Computed values

An O atom (bonded to 1 In, 1 Ga and 2 Zn; 3.68 Å from the defect) at interstitial H (charge +1; as a hydroxyl; nearest metals Zn at 2.5 Å, In at 2.7 Å, Zn at 2.8 Å, Ga at 3.0 Å and Zn at 3.0 Å) in non-crystalline In–Ga–Zn oxide with [In]:[Ga]:[Zn] = 1:3:2 was studied in DFT (r2SCAN) (remark: such values missed their lab check; a learned potential made the glass), where its electric quadrupole coupling constant C_Q of the O-17 nucleus equals 2.43 MHz and its electric field gradient asymmetry parameter equals 0.66.

Within r2SCAN+rVV10, SF6 adsorbed on bare Ir(111) (coverage 0.98 per nm², intact) (remark: at best metastable, as a reacted form is lower in r2SCAN+rVV10) is found to have a distortion energy of the surface on adsorption of 0.00 eV, a ΔE_def of the adsorbate of 0.00 eV, an adsorbate-surface interaction energy relative to the deformed fragments of -0.31 eV and a change in nonlocal dispersion energy on adsorption of -0.26 eV.

Within rev-vdW-DF2, the reaction AlH(CH3)2Cl* → Al(CH3)2Cl* + H* on Al/Ir-terminated IrAl(110) is found to have a stretched Al-H bond length in the TS geometry (bond breaking) of 2.80 Å, a magnitude of the TS imaginary frequency with the slab atoms held fixed of 342 cm-1, a net QTAIM charge on the adsorbate in the transition state of 0.13 e and a ZPE correction to the forward barrier of -0.07 eV.

the Cu vacancy on Al-terminated D513 Cu2Al3(0001) (bulk-terminated surface) was studied in RPBE + transition-state theory with r2SCAN vibrations (remark: the same calculation in r2SCAN missed its lab check on pure metals' adatoms; its lowest form is Al vacancy plus Al on Cu's site; a lower path may exist; another, rearranged cut of this plane is lower; this ideal face wouldn't be stable in equilibrium), where its log10 D_defect (cm²/s) at 300 °C equals -12.2, its lg(δD) for surface mass transport, δD in cm³/s, T = 100 °C, stoichiometric crystal equals -36.4, its lg(δD) for surface mass transport, δD in cm³/s, T = 300 °C, stoichiometric crystal equals -26.2 and its lg(δD) for surface mass transport, δD in cm³/s, T = 400 °C, stoichiometric crystal equals -23.3.

RuO4 adsorbed on a full inhibitor layer of (dimethylamino)dimethyl(octyl)silane (bound by SiMe2(nOct)(NMe2) → SiC12H28N* + ½ H2; 1.3 per nm²), less one molecule per cell, on clean copper (111) surface (1.48 nm² supercell) was studied in r2SCAN+rVV10 (remark: not checked against measurements), where its energy change on adsorption of the intact molecule (negative if bound) equals -3.92 eV.

Within ωB97M-V//r2SCAN+rVV10, the reaction Ga(OCH3)2* + F* + CH3OH(g) → Ga(OCH3)3* + HF(g) at a top Ga atom (originally bonded to 3 F and 2 O) on fluorine-passivated β-Ga2O3(010) with 11.6 fluorine atoms per nm² (1.37 nm² surface cell) (remark: not checked against measurements; a state may be metastable; the surface is metastable, as it has a lower form) is found to have a ΔE_rxn for the ligand-uptake step of 0.05 eV.

Within HSE06-D3//r2SCAN+rVV10, EtSH adsorbed on amorphous Si3N4 with 4.3 NH2 and 4.3 NH per nm² (molecular adsorption, coverage 0.86 nm⁻²) (remark: not checked against measurements; one small patch, and a learned potential made the glass; the surface is metastable, as it has a lower form) is found to have an electronic adsorption energy ΔE_ads, exothermic negative of -0.76 eV.

An O atom (neighbours Ga at 1.97 Å (which has 5 O), In at 2.06 Å (5 O), Ga at 2.17 Å (5 O), In at 2.22 Å (6 O)) in amorphous InGaZnO4 (defect-free, quenched sample 8, 1 eV broadening, energy scale calibrated to ZnO's measured peak) was studied in LAK with a full core hole on r2SCAN geometries (remark: such values missed their lab check; a learned potential made the glass), where its E_onset (O K-edge, σ = 0.25 Mb) equals 532.07 eV, its normalized first moment of the O K-edge XAS spectrum over 528–548 eV equals 538.69 eV, its O K-edge NEXAFS peak position (1st of 3) equals 534.3 eV, its O K-edge NEXAFS peak energy (2nd peak out of 3) equals 537.2 eV and its energy of the 3rd of 3 peaks in the O K-edge XAS spectrum equals 541.9 eV.

Within transition-state theory on ωB97M-V//r2SCAN+rVV10, bis(ethylcyclopentadienyl)ruthenium adsorbed on a full inhibitor layer of butanethiol (bound by BuSH + OH* → C4H9S* + H2O; 3.0 per nm²), less one molecule per cell, on hydroxylated m-ZrO2(-111) with 4.5 × 10¹⁴ bridging OH/cm² (1.33 nm² supercell) (remark: not checked against measurements; with estimated vibrations) is found to have an activation energy for molecular desorption from the Arrhenius equation at 250 °C of 1.13 eV, a log10 k_des (k_des in s⁻¹) for desorption of the intact molecule at 150 °C of 4.7, a log10 k_des (k_des in s⁻¹) for desorption of the intact molecule at 250 °C of 7.3 and a log10 k_des (k_des in s⁻¹) for desorption of the intact molecule at 350 °C of 9.1.

Within r2SCAN with semicore states, an O atom (bonded to 2 In, 1 Ga and 1 Zn at 1.99 to 2.23 Å) in amorphous In-Ga-Zn oxide (In:Ga:Zn = 4:1:1) (defect-free, quenched sample 4) (remark: such values missed their lab check; a learned potential made the glass) is found to have an electric quadrupole coupling constant C_Q of the O-17 nucleus of 2.89 MHz.

Within rev-vdW-DF2 with spin-orbit coupling, a 5-layer stack of WSe2 in AbA BaB AcA BaB AbA stacking (sites lettered from the bottom, anions in capitals) (remark: not checked against measurements) is found to have a valence band maximum at the Γ point with respect to the top-surface vacuum level of -5.011 eV, a layer-resolved VBM weight (layer 1, numbered bottom to top) of 4 %, a layer-resolved VBM weight (layer 2, numbered bottom to top) of 24 %, a layer-resolved VBM weight (layer 3, numbered bottom to top) of 44 %, a layer-resolved VBM weight (layer 4, numbered bottom to top) of 24 % and a layer-resolved VBM weight (layer 5, numbered bottom to top) of 4 %.

Within rev-vdW-DF2, the band of the O-H stretch of weakly hydrogen-bonded OH bonded to two Al (one mode per cell) at the reacting site before the step O-HfCl3* + H2O → O-HfCl2(OH)* + HCl (earlier: HfCl4 binds at O-H and loses Cl as HCl) on α-Al2O3(0001) (hydroxylated, bridging OH: 15.3 nm⁻²) (cell area 1.4 nm²) is found to have an average length of the stretching bonds of 0.975 Å.

H-doped InGaZnO4 (R3m, 2.78% of O sites substituted, 1.4×10²¹ cm⁻³) (crystal with Ga and Zn in separate layers, periodic array of neutral dopants, site beside 1 Ga and 3 Zn, at the undoped r2SCAN lattice, site symmetry m, no spin-orbit coupling) was studied in TASK on r2SCAN geometries (remark: not checked against measurements), where its ratio of doped to pristine band group velocity at the Fermi level, with supercell folding corrected for equals 0.90, its spectral weight retained by the unfolded band at EF equals 90 %, its H-projected weight of the band at EF equals 0.5 % and its wavefunction weight of the undoped band on the replaced atom at kF equals 1.1 %.

Within rev-vdW-DF2, interstitial S in the subsurface of Si-terminated CoSi2(111) (2.0 S/nm², most stable site at depth ≤ 2.58 Å) (remark: metastable, as a structure with a displaced host atom lies over 1 eV lower) is found to have a S z-coordinate relative to the top atoms of the clean slab (positive towards vacuum) of -1.87 Å, a d_min(S–Si) of 2.12 Å, a d_min(S–Co) of 2.21 Å and a Bader charge on S of -1.09 e.

Within rev-vdW-DF2, CH3C(O)NCH2* → CH3C(O)NCH* + H* on Rh(111) (remark: this method missed its lab check) is found to have an activation energy (Ea) relative to the adsorbed reactant state of 0.73 eV and an ETS − E(gas-phase reactant) of -1.74 eV.

wurtzite AlN with Sc on 16.7% of the cation sites, with the dopants filling whole columns along c (stress-free, Al40Sc8N48 cell, lowest unconstrained path found for polarization reversal in 48 formula units) was studied in DFT (LDA) (remark: not checked against measurements), where its polarization switching barrier equals 81.2 meV per formula unit.

An As–O defect pair (As_Ge–O_i) in α-Ge (at the measured lattice, charge +1, atom: Ge with 1 O at 1.78 Å, 2 Ge at 2.43 to 2.44 Å and 1 As at 2.46 Å, 1.8 Å from the defect) was studied in r2SCAN ΔSCF (remark: such values missed their lab check; one k-point can split like atoms by about 0.3 eV), where its initial-state term of ΔEB(Ge 2p) (defective minus perfect crystal) equals 0.52 eV and its final-state relaxation contribution to the Ge 2p BE shift from the perfect-lattice value equals 0.28 eV.

Within rev-vdW-DF2//r2SCAN+rVV10, the reaction HI(g) → I(surface) + 1/2 H2(g) on Ag(111) surface carrying 10.4 adsorbed iodine atoms per nm², with no termination before adsorption (0.86 nm² surface cell) (remark: r2SCAN+rVV10 missed its lab check; a rebuilt layer, which a real surface needn't reach) is found to have an avg. reaction energy, zero to current coverage of -0.99 eV.

an isolated pair of neutral Y atoms (lowest electronic state found, classical scattering by the repulsive part of the potential, by centre-of-mass energy) was studied in scalar-relativistic r2SCAN (remark: not checked against measurements), where its transport cross section at 100 eV equals 5.02 Å², its transport cross section at 300 eV equals 3.12 Å², its transport cross section at 1000 eV equals 1.64 Å² and its transport cross section at 3000 eV equals 0.849 Å².

Within harmonic transition-state theory on rev-vdW-DF2, cleavage of Si2H6* into 2 SiH3* on Si-terminated WSi2(112) in its tetragonal phase (remark: this method missed its lab check on barriers) is found to have a base-10 logarithm of the forward reaction rate constant in s⁻¹ at 200 °C of 6.4, a base-10 logarithm of the forward reaction rate constant in s⁻¹ at 300 °C of 7.4, a base-10 logarithm of the forward reaction rate constant in s⁻¹ at 400 °C of 8.1, a log10 of the reverse rate constant in s⁻¹ at 300 °C, per site at unit coverages of -4.6 and a log10 of the probability of reaction per surface impingement from the gas at 300 °C of -4.6.

the reaction MoH2Cp2* → MoH2(cyclo[CCHCHCHCH])(Cp)* + H* on Mo(110) precovered with 11.4 NH per nm² (1.75 nm² cell) was studied in harmonic transition-state theory on rev-vdW-DF2 (remark: this method missed its lab check on clean surfaces' barriers; it may split as it lands; the layer rearranges into a higher form than its reference, and a lower one may exist; the barrier may be too low, as DFT didn't follow the whole path; may be too fast, as any rise to the separated fragments isn't counted), where its base-10 logarithm of the forward reaction rate constant in s⁻¹ at 200 °C equals -1.7, its base-10 logarithm of the forward reaction rate constant in s⁻¹ at 300 °C equals 0.7 and its base-10 logarithm of the forward reaction rate constant in s⁻¹ at 400 °C equals 2.5.

Within ωB97M-V without VV10//ωB97X-D3(BJ), gaseous TaCl5(OH2) (name: aquapentachlorotantalum) is found to have a permanent dipole moment of 3.23 D.

The etch step (*O)2SiF2 + H2S(g) → (*O)SiF2(SH) + *OH (H2S breaking the Si-O back bond; once the site has reacted with 1 HF) on (101) surface of α-cristobalite SiO2 with a single-silanol density of 4.9 nm⁻² (1.63 nm² surface cell) was studied in HSE06-D3(BJ)//r2SCAN+rVV10 with a CCSD(T) cluster correction (remark: not checked against measurements), where its initial-state adsorption energy Ead (negative for binding) equals -0.50 eV and its reaction energy ΔEr (product relative to isolated reactants) equals 0.57 eV.

Within r2SCAN+rVV10, a 3-layer stack of InSe in AbbA BccB AbbA stacking (stacking order: bottom → top, anions: uppercase) (remark: not checked against measurements) is found to have an E_VBM − E_vac (top-side vacuum, k at 0.15 of Γ→K) of -5.798 eV, a layer-resolved VBM weight (layer 1, numbered bottom to top) of 26 %, a layer-resolved VBM weight (layer 2, numbered bottom to top) of 49 %, a layer-resolved VBM weight (layer 3, numbered bottom to top) of 26 %, a conduction band edge at Γ with respect to the vacuum level above the slab of -4.504 eV and a layer-resolved CBM weight (layer 1, numbered bottom to top) of 29 %.